compound, theory, remark, activation barrier from the adsorbed reactant [eV]
the reaction cyclo[C(CH(CH3)2)CH2CH2CH(CH3)CH2CH2]* → cyclo[C(CH(CH3)2)CH2CH2CH(CH3)CH2CH]* + H* on Ru(10-11), r2SCAN+rVV10//rev-vdW-DF2, the same calculation in rev-vdW-DF2 missed its lab check, 0.08
MoO2F(a) → MoOF(a) + O(a) on the Mo(111) facet, RPBE//rev-vdW-DF2, -, 0.71